When Ge7S2SeTe4 (R3m) (+0.8% (0001) biaxial strain) is calculated with r²SCAN, the hole effective mass (harmonic mean over directions) is 0.385 m₀, the energy relative to the unstrained structure is 0.885 meV per atom and the direction-averaged in-plane stress σ_ip (positive for tension) is 0.736 GPa.
When C10H22MnN4O16P4 (P-1) (at p = 7.5 GPa) is calculated with HSEsol (remark: doubtful), the hole effective mass (harmonic mean over directions) is 8.791 m₀.
We ran LDA on C7H5I2NO2 (P-1) (remark: doubtful) and found that its hole effective mass (harmonic mean over directions) is 2.132 m₀.
We ran OFR2 on C8H8N2O2 (C2/c) (at p = 3 GPa) (remark: doubtful) and found that its hole effective mass (harmonic mean over directions) is 2.578 m₀.
When MgHgZnS3 (Imm2) is calculated with HLE17, the hole effective mass (harmonic mean over directions) is 0.622 m₀.
We ran HSE06+D3 on C4H8N2O2S (P-1) (remark: doubtful) and found that its hole effective mass (harmonic mean over directions) is 4.533 m₀.
When KLaHf2O6 (Amm2) is calculated with r²SCAN, the hole effective mass (harmonic mean over directions) is 1.369 m₀.
When C6H18AlCl3N2 (Pnma) (+2% uniaxial strain along [100], other dimensions held) is calculated with r²SCAN+D4 (remark: doubtful), the hole effective mass (harmonic mean over directions) is 3.239 m₀.
We ran optB88-vdW on O1-nickel dioxide (P-3m1) (uniaxial [1-100] strain of +1.6%, laterally clamped) (remark: doubtful: it relaxed to a cell whose proportions differ from the given one's by over 8%) and found that its hole effective mass (harmonic mean over directions) is 3.201 m₀, its energy relative to the unstrained structure is 2.717 meV per atom and its longitudinal stress in uniaxial tension (+) or compression (−) is 5.452 GPa.
We ran r²SCAN+D3(BJ) on C18H14O2S2 (P-1) (remark: doubtful) and found that its hole effective mass (harmonic mean over directions) is 1.545 m₀.
We ran PBEsol on ilmenite cadmium metastannate (R-3) (uniaxial strain ε = +2.4% along [1-100]) (remark: doubtful) and found that its hole effective mass (harmonic mean over directions) is 3.008 m₀.
We ran r²SCAN on Ba2TlNbO6 (C2/m) (remark: doubtful) and found that its hole effective mass (harmonic mean over directions) is 0.727 m₀.